Simulation summary

HSE06 on r2SCAN geometries predicts that an O atom (bonded to 1 In and 2 Zn; 4.00 Å from the defect) at an O vacancy (charge 0; the missing O was bonded to 3 In; nearest metals In at 1.9 Å, In at 2.0 Å, In at 3.0 Å, Zn at 3.3 Å and In at 3.6 Å) in amorphous InGaZnO4 with a low mass density of 4.75 g cm⁻³ (remark: such values missed their lab check; a learned potential made the glass; the sign means little, as η is near 1) has an electric quadrupole coupling constant C_Q of the O-17 nucleus of -4.09 MHz.